[r2SCAN on r2SCAN+rVV10 geometries] clean Ta(110), surface Ta atom (bonded to 10 Ta, and to 2 F of the adsorbate; level with the adsorbate-free surface's top heavy atom) beside reacted WF6 (split into F4W (on Ta) and 2 × F (on Ta)), adsorbed at an areal density of 0.81/nm² (remark: other products may be lower): Bader charge of Ta (ground state) = 0.40 e, Bader charge of Ta (with the core hole, counting its charge) = -0.27 e
[r2SCAN] 4H-SiC [P63mc], Mg on Si's site next to Ti on Si's site, 4H polytype, charge 0, C1 symmetry, local vibrational mode: the 3rd highest of 4, mostly of atoms other than the defect's Mg, in a phonon gap (remark: its lab check passed, but had no case like this; the ground state's spin is unsure): isotope shift of the harmonic wavenumber (²⁶Mg in place of ²⁴Mg at the defect's Mg) = -1.0 cm-1, isotope shift of the harmonic wavenumber (¹³C in place of ¹²C at a C 2.12 Å from the defect's Mg) = -14.8 cm-1
[r2SCAN] Mn substituting for Ti at the (131) twin boundary in C54 TiSi2, 2.74 solute atoms per nm², with a the shortest axis and c the longest (remark: the functionals differ on the solute's moment): magnetic moment of the Mn solute = 2.26 μB
[HSE06 on r2SCAN+rVV10 geometries] Li/B co-doped zinc-blende ZnO (8.33% Li and 8.33% B, as fractions of cation sites), zero stress, one Zn₄₀Li₄B₄O₄₈ special quasirandom structure (SQS) (remark: this method missed its lab check): calculated band gap (counting any defect levels) = 2.83 eV
[transition-state theory on RPBE with PBEsol's prefactor] a single Pt adatom at an A step (with a square microfacet) of Rh(111) (remark: the same calculation in r2SCAN+rVV10 missed its lab check on barriers): rate per path of hopping on the terrace (25 °C) = 2e+09 s⁻¹, rate per path of hopping on the terrace (100 °C) = 7.5e+09 s⁻¹, rate per path of hopping on the terrace (250 °C) = 3.4e+10 s⁻¹
[rev-vdW-DF2] Si-terminated HfSi(210) (lattice constants b < c < a) with adsorbed SiF (remark: this method missed its lab check; some starts fell apart, so it may be short-lived): formation energy (against HF(g), SiH4(g) and H2(g)) = -1.25 eV
[HSE06-D3(BJ)//r2SCAN+rVV10] ZnF₂ (110), ligand transfer F* + AlCl(CH3)2 → Cl* + AlF(CH3)2, which hands Cl to a top Zn atom (originally bonded to 5 F; already with 1 Cl in place of as many F), 1.65 nm² surface cell (remark: not checked against measurements; other bonds change too; the product has a lower form): reaction energy (from the separated reactants to the separated products) = 0.34 eV, desorption energy of the gaseous product = 2.02 eV
[ωB97M-V/SMD//B3LYP-D4] aqueous-phase Si-H oxidation of Si(OH)₃-H by H₂O₂ with HCl, +3 explicit H2O, [preassociated etchant] = 1 M, stepwise oxidation (remark: this method missed its lab check): gas-phase electronic part of the Gibbs energy barrier at 25 °C = 59.7 kJ/mol, continuum solvation part of the Gibbs energy barrier at 25 °C = -0.3 kJ/mol, zero-point part of the Gibbs energy barrier at 25 °C = -0.6 kJ/mol, thermal enthalpy part of the Gibbs energy barrier at 25 °C = -2.3 kJ/mol, entropic (-TΔS) part of the Gibbs energy barrier at 25 °C = 55.3 kJ/mol
[RPBE//rev-vdW-DF2] bromine loss from adsorbed SiBr₂Cl (SiBr₂Cl* → SiBrCl* + Br*) on the Mo/Si-terminated (110) slab of tetragonal MoSi₂ (remark: not checked against measurements): reaction energy (each species adsorbed separately) = -0.18 eV
[r2SCAN+rVV10//rev-vdW-DF2] reaction Ni(CH2CHCH2)(Cp)* → Ni(cyclo[CCHCHCHCH])(CH2CHCH2)* + H* on Al-terminated NiAl(100) (remark: the same calculation in rev-vdW-DF2 missed its lab check): activation barrier from the adsorbed reactant = 1.44 eV, energy of the transition state relative to the gas-phase reactant = -2.44 eV
[HSE06] ordered Hf₀.₅Zr₀.₅O₂ [Pc, No. 7], C–Mg defect pair (C_O–Mg_Hf), polar orthorhombic phase, Hf and Zr in alternate (001) planes, charge +1, spin 1/2, on the O site with 2 Hf and 1 Zr at a mean 2.11 Å, about C1 symmetry, nucleus: O with 1 C at 1.38 Å, 1 Mg at 2.12 Å, 1 Zr at 2.31 Å and 1 Hf at 2.67 Å, 1.38 Å from the atom with the most spin (remark: this charge is never the stable one): net p spin on the atom (in its PAW sphere) = 0.081 electrons
[PBEsol ΔSCF on r2SCAN+rVV10 geometries] hydroxylated monoclinic ZrO2(-111), with 4.5 bridging OH per nm², O atom (in C11H19O2; bonded to C, and to Zr of the surface; accepting an H bond from O; one of 2 alike) of reacted 2,2,6,6-tetramethyl-3,5-heptanedione (enol) (split into C11H19O2 (on Zr) and H (on O)), coverage 0.56 per nm² (remark: its lab check passed, but had no case like this; other products may be lower): core-level O 1s binding energy (from the vacuum level of the adsorbate-free surface, calibrated to one measured line) = 536.39 eV, core-level O 1s binding-energy shift (relative to the substrate's own line) = 1.56 eV
[RPBE on r2SCAN geometries] F/Si(100)-(2×1) (two F per dimer, one on each atom), one impact of a neutral 25 eV Ne atom, normal incidence, aimed 0.1 Å from the highest Si atom, on a line passing 0.59 Å from an F 1.5 Å above the top and 0.10 Å from an Si at the top, slab at 0 K, at the moment of greatest force on the projectile (remark: not checked against measurements; one trajectory, not a mean): potential energy (relative to the slab at rest and the projectile far away) = 10.70 eV
[r2SCAN ΔSCF] amorphous InZnO_x (In/Zn = 1/1), O atom (of a hydroxyl; neighbours Zn at 2.04 Å (which has 4 O), Zn at 2.11 Å (5 O), Zn at 2.14 Å (4 O); H at 0.974 Å; 0.97 Å from the defect) at interstitial H (charge -1; as a hydroxyl; nearest metals Zn at 2.4 Å, Zn at 2.5 Å, Zn at 2.6 Å, Zn at 2.8 Å and In at 3.3 Å) (remark: a learned potential made the glass; it may ionize in a larger cell; metals trap two of the electrons, and in HSE06 such forms are almost never as stable as charge +1; without the cell's charged background, about 0.2 eV higher per unit of positive charge): core-level O 1s binding-energy shift (relative to its element's mean in the defect-free film) = 0.98 eV
[r2SCAN] HfO2 [Pca21], C on O's site next to C on O's site, charge +4, at a 4-fold site of O, C1 symmetry, local vibrational mode: the 3rd highest of 4 (remark: its lab check passed, but had no case like this): isotope shift of the harmonic wavenumber (¹³C in place of ¹²C at both of the defect's C) = -15.7 cm-1
[PBEsol with a finer k-mesh on r2SCAN+rVV10 geometries] shorted parallel-plate capacitor made of (0001)-oriented WZ Al₀.₆₇Sc₀.₃₃N and (111)-oriented, titanium-terminated TiN electrodes, 8 cation planes thick, ordered alloy with zigzag chains of the rarer cation, rock-salt TiN strained to fit the film, abrupt single-domain model, polarized from bottom to top, with one added H atom in the layer of cation plane 5 from the bottom, one per 55 Å², neutral cell (remark: not checked against measurements; the electrode is strained by up to 5.6%): formation energy of the added H (relative to H2 at 0 K, uncorrected) = 1.13 eV
[HSE06//r2SCAN+rVV10] hydroxylated rutile SnO₂(110) slab (OH_t = 4.7 nm⁻², OH_b = 4.7 nm⁻²) after OH→Br exchange of 9.3 nm⁻², reaction OH(surface) + HBr(g) → Br(surface) + H2O(g), 1.29 nm² surface cell (remark: not checked against measurements; its electronic state is in doubt; sensitive to the slab's thickness): mean reaction energy (from zero up to this coverage) = 0.18 eV, mean reaction energy (from 7.0 per nm² up to this coverage) = 1.04 eV
[harmonic transition-state theory on RPBE//rev-vdW-DF2] reaction Mo(CH2CHCH2)Cp(CO)2* → Mo(CH2CHCH2)Cp(CO)* + CO* on Mo(321) precovered with 10.8 O per nm², surface cell area 1.67 nm² (remark: an adsorbed state may be short-lived; it may split as it lands; the barrier may be far too high, as the path may not begin at the reactant's lowest pose; the saddle has no imaginary mode on a rigid slab; may be too fast, as any rise to the separated fragments isn't counted; the reactant is unbound in this method, so this means little): log10 of the forward rate constant in s⁻¹ (200 °C) = -23.1, log10 of the forward rate constant in s⁻¹ (300 °C) = -17.4, log10 of the forward rate constant in s⁻¹ (400 °C) = -13.4
[DD-r2SCAN] zircon-type ZrSiO₄, P dopant on a Si site, spin magnetic moments of 1 and 0 μB in charge states -2 and -3, respectively, metastable in charge state -3 (remark: one charge is never the lowest (negative U); a lower electronic state was found; such values missed their lab check): emission width at 0 K (hole capture at charge -3) = 0.57 eV
[r2SCAN] wurtzite beryllia, Be monovacancy, μ_tot(q = +1) = 3 μB, μ_tot(q = 0) = 2 μB (remark: such barriers missed their lab check, and real ones can be far lower): classical capture barrier from the configuration-coordinate curves (hole capture at charge 0) = 0.01 eV, Marcus capture barrier (hole capture at charge 0) = 0.01 eV
[binary-encounter-Bethe (BEB) theory on G0W0 levels//ωB97X-D3(BJ)] gaseous AsH(NEtMe)2, name: bis(ethylmethylamino)arsine (remark: not checked against measurements): electron energy at the peak of the ionization cross section = 71 eV
[PBEsol (partly with r2SCAN force constants) + T-matrix and Boltzmann transport] α-gallia, Al interstitial, q = +3, defect density 1×10²⁰ cm⁻³, without phonon-carrier scattering (remark: the same calculation in r2SCAN missed its lab check on dopants that give free carriers; the defect's scattering is probably a little low): lattice thermal conductivity at 300 K (perpendicular to c) = 11.1 W/(m K), lattice thermal conductivity at 300 K (along c) = 11.8 W/(m K)
[ωB97X-D3(BJ)] reactant complex of the gas-phase abstraction Cu(P(CH3)3)Cp + Cl → Cu(P(CH2)(CH3)2)Cp + HCl, in the doublet electronic state: entropy at 298 K and 1 bar relative to the separated reactants = -116.7 J/(mol K), Cu-Cl distance (additional bond between the two reactants) = 2.23 Å, Cu-Cl Mayer bond order (additional bond between the two reactants) = 0.79, total Hirshfeld charge on the first reactant's atoms = 0.45 e, net spin population on the first reactant's atoms = 0.89
[RPBE at r2SCAN's lattice] cubic BAs [F-43m], C on As's site next to Si on B's site, charge 0, C3v symmetry, local vibrational mode: the highest of 9: harmonic wavenumber (64-site cell, one k-point) = 756 cm-1